First-principles data

* Ta₄Pd (I4/m), at 2.5 GPa: BEEF-vdW volume per atom 17.6 Å³ per atom
* BaIrPtS₆ (P312): DFT-LDA (remark: doubtful: it includes the strain energy of another functional's geometry) ΔH_f -0.61 eV per atom